Calculated properties

Q: What does DFT-r2SCAN give for a Ga atom (neighbours O at 1.85, 1.88, 1.95, 1.98 and 2.15 Å; nearest metal Zn at 3.03 Å) in low-density amorphous InGaZnO4 (5.24 g/cm³) (non-defective cell, melt-quench realization 2) (remark: not checked against measurements; a learned potential made the glass)?
A: The initial-state contribution to the Ga 1s binding energy shift from the average over Ga atoms in the defect-free film is -0.12 eV.